{"formula": "near-interface V_O in a HfO₂/SiO₂/Si(110) heterostructure", "case": "2.5 Å into the amorphous SiO2 from interface 1, the upper (110) face of Si against SiO2, at a site bonded to 2 Si", "xc": "TASK", "remark": "one site in one model; not converged with the cell's size; the same calculation in HSE06 missed its lab check", "effective correlation energy U_eff at charge state +1 [eV]": -3.15}